Simulation summary

With PBEsol, we obtain for Mg1 S2 Se2 Zn3 (Fmm2) a volume per atom of 22 A^3/atom.
With r2SCAN, we obtain for Ca2 Ni2 O5 (P4/mmm) (+3.6% biaxial strain in the (110) plane, other dimensions held) a mean nearest-neighbour distance of 2.036 Å, a minimum distance from Ni to its nearest neighbors of 1.893 Å and a longest Ni–neighbour distance in the first coordination sphere of 1.910 Å.
With r2SCAN, we obtain for Cr1 Pt7 (I4/mmm) a total magnetic moment per atom of 0.4 Bohr magnetons per atom.
Calculations on Ag6 Ga1 Zn1 (P-6m2) (at 6 GPa) with BLYP (remark: doubtful: the k-mesh, or the interpolation on it, may be too coarse) yield a density of electronic states g(E) within roughly 0.2 eV on either side of the Fermi level of 0.279 states/eV per atom.